[r²SCAN] a-InGaO (In:Ga = 3:1), Ga atom (bonded to 4 O; 3.24 Å from the defect) at interstitial H (charge -1; as H on metal; nearest metals Ga at 1.6 Å, Ga at 2.9 Å, In at 2.9 Å, In at 3.0 Å and Ga at 3.2 Å) (remark: such values missed their lab check; a learned potential made the glass; usually not the lowest form at this charge): ⁷¹Ga quadrupolar coupling constant C_Q = 11.7 MHz, electric field gradient asymmetry parameter = 0.65
[r²SCAN] carbon (space group #227), Si_C at the 90° Shockley partial, Burgers vector 1/6⟨112⟩, line along ⟨110⟩, glide plane (111), core structure: glide set, with the double-period reconstruction, one defect per 10.1 Å of line (remark: this method missed its lab check in Si): defect–dislocation binding energy at EF = EV + 0.01 eV, positive for attraction = 2.62 eV, defect–dislocation binding energy at EF = EV + 3.88 eV, positive for attraction = 3.31 eV
[RPBE//rev-vdW-DF2] adsorbed NbCl₅ reacting with adsorbed H to give adsorbed NbCl₄ plus adsorbed HCl on the Si-terminated (101̄2) surface of NbSi₂ precovered with 9.8 H per nm², 1.53 nm² cell (remark: the surface itself rearranges; the layer rearranges into a higher form than its reference, and a lower one may exist): activation energy relative to the separately adsorbed reactants = 1.57 eV, ΔEa,app (covered − clean), with gas-phase reference states = 0.97 eV
[rev-vdW-DF2 on r2SCAN+rVV10 geometries] amorphous SnO2, reaction Sn-O + CH3OH → Sn-OCH3 + H-O of one molecule with one Sn-O bond, at one 2.09 Å bond picked for a low product, with the attacked Sn bonded to 6 O, and the leaving O to 3 Sn at angles of 106° and 124° to the bond (remark: the same calculation in r2SCAN+rVV10 missed its lab check on reaction energies; a learned potential made the glass; other bonds change too; the search is unsure in glasses with a metal): ΔE_rxn (vs. free molecule + empty glass, negative = favourable) = 0.65 eV
[r²SCAN] a-InZnO (In:Zn = 2:1), O atom (neighbours Zn at 2.08 Å (which has 5 O), In at 2.11 Å (6 O), In at 2.11 Å (5 O), In at 2.50 Å (6 O)), defect-free, quenched sample 5 (remark: not checked against measurements; a learned potential made the glass): initial-state O 1s binding energy relative to the average for oxygen in the defect-free film = -0.06 eV
[LAK on r2SCAN geometries] amorphous In-Ga-Zn oxide (In:Ga:Zn = 2:3:1), O atom (bonded to 2 Ga and 2 Zn; 3.03 Å from the defect) at an O vacancy holding two H (charge 0; as two H on metals; the missing O was bonded to 2 In and 2 Ga; nearest metals Ga at 2.2 Å, In at 2.3 Å, In at 2.4 Å, Ga at 2.5 Å and In at 3.4 Å) (remark: such values missed their lab check; a learned potential made the glass): C_Q(¹⁷O) = 3.43 MHz
[PBEsol ΔSCF on r2SCAN+rVV10 geometries] α-cristobalite SiO₂(101) slab with single (Q3) silanols at a coverage of 4.9 nm⁻², C atom (in a molecule with no bond to the surface; bonded to 2 H, C and Si) of intact adsorbed Si(nPr)(OMe)3, coverage 0.61 per nm² (remark: its lab check passed, but had no case like this): BE(C 1s) relative to E_vac of the surface prior to adsorption (single-line experimental calibration) = 290.63 eV
[RPBE] a single W adatom on Au(111) under 1.5% of biaxial tension (remark: not checked against measurements; the adatom is metastable, as it's lower once it enters or rearranges the surface): hopping diffusion barrier E_hop along the lowest-barrier direction = 0.103 eV, Ea for exchange with a surface atom = 0.078 eV